Within HSE06, interstitial Mn in anatase TiO2 in I41/amd (remark: a lower state may be missing; less sure for a partly filled d or f shell; the host's gap is unsure; this method missed its lab check) is found to have a transition level above valence band (+4/+3) of 1.41 eV and a transition level below conduction band (+4/+3) of 2.27 eV.

Within DD-RSH-CAM, phosphorus incorporated on the oxygen sublattice (P_{O}) in wurtzite BeO in P63mc, No. 186 (remark: the host's gap may be too wide; this method missed its lab check) is found to have a transition level above valence band (0/-1) of 5.75 eV and a transition level below conduction band (0/-1) of 5.93 eV.

Ruthenium in an interstitial position (Ru_{i}) in ordered Ga0.125Al0.875N in Cm, No. 8 (atomically ordered alloy) was studied in r2SCAN with HSE06 band edges (remark: a lower state may be missing; less sure for a partly filled d or f shell; a charge may not be stable; the host's gap may be too narrow), where its transition level above valence band (+1/0) equals 3.52 eV and its transition level below conduction band (+1/0) equals 1.71 eV.

substitutional Ir on the Mo site in freestanding 2H-MoSe2 monolayer was studied in r2SCAN+rVV10 + spin-orbit coupling (remark: such values missed their lab check), where its transition level above valence band (0/-1) equals 1.34 eV, its transition level below conduction band (0/-1) equals 0.12 eV, its transition level relative to the vacuum level (0/-1) equals -4.14 eV, its transition level above valence band (-1/-2) equals 2.05 eV, its transition level below conduction band (-1/-2) equals -0.58 eV and its transition level relative to the vacuum level (-1/-2) equals -3.44 eV.

Within G0W0@r2SCAN + r2SCAN relaxation energies, tungsten in an interstitial position (W_{i}) in ordered Hf0.5Zr0.5O2 in P-1, No. 2 (atomically ordered alloy) (remark: a lower state may be missing; spin-orbit coupling matters here, and is left out; less sure for a partly filled d or f shell; the host's gap may be too narrow; not converged with the cell's size; not checked against measurements) is found to have a transition level above valence band (+3/+2) of 3.12 eV, a transition level above valence band (+2/+1) of 3.94 eV and a transition level above valence band (+1/0) of 4.19 eV.

Within PBEsol on r2SCAN geometries, one La atom inserted into an a-C:H network containing 36% hydrogen (lowest-energy site per supercell, averaged over supercells) (remark: not checked against measurements; the glass is a bond-switching model) is found to have a transition level above valence band (+1/0) of 0.88 eV.

free-standing 2H-MoS2 monolayer with an Pt interstitial inside the layer was studied in r2SCAN+rVV10 + spin-orbit coupling (remark: the same atoms are lower as another defect; such values missed their lab check), where its transition level above valence band (+2/+1) equals -0.27 eV, its transition level below conduction band (+2/+1) equals 2.00 eV, its transition level relative to the vacuum level (+2/+1) equals -6.39 eV, its transition level above valence band (+1/0) equals 0.75 eV, its transition level below conduction band (+1/0) equals 0.98 eV and its transition level relative to the vacuum level (+1/0) equals -5.38 eV.

Within DD-r2SCAN, rhodium in an interstitial position (Rh_{i}) in alpha-Al2O3 in R-3c, No. 167 (net spin moment: 2 μB for charge +1, 1 μB for charge 0) is found to have a transition level above valence band (+1/0) of 6.96 eV and a transition level below conduction band (+1/0) of 3.19 eV.

Se on S's site in free-standing monolayer GaS was studied in rev-vdW-DF2 (remark: such values missed their lab check), where its transition level above valence band (0/-2) equals 3.24 eV, its transition level below conduction band (0/-2) equals -0.81 eV and its transition level relative to the vacuum level (0/-2) equals -3.21 eV.

Within DD-RSH-CAM, silicon in an interstitial position (Si_{i}) in zinc selenide ZnSe (remark: a lower state may be missing; the guest may have taken a host atom's site; this method missed its lab check) is found to have a transition level above valence band (+4/+2) of 0.96 eV and a transition level below conduction band (+4/+2) of 2.12 eV.

Within r2SCAN with HSE06 band edges, copper incorporated on the tantalum sublattice (Cu_{Ta}) in B-Ta2O5 (remark: less sure for a partly filled d or f shell; the host's gap is unsure; this method missed its lab check) is found to have a transition level above valence band (+3/+1) of 0.70 eV, a transition level below conduction band (+3/+1) of 4.04 eV, a transition level above valence band (+1/-2) of 1.43 eV, a transition level below conduction band (+1/-2) of 3.31 eV, a transition level above valence band (-2/-3) of 2.30 eV and a transition level below conduction band (-2/-3) of 2.44 eV.

Copper in an interstitial position (Cu_{i}) in 2H-MoTe2 in P63/mmc, No. 194 was studied in DD-RSH-CAM (remark: a lower state may be missing; a less sure level; not converged with the cell's size; less sure for a partly filled d or f shell; this method missed its lab check), where its transition level above valence band (+1/0) equals 0.89 eV and its transition level below conduction band (+1/0) equals 0.25 eV.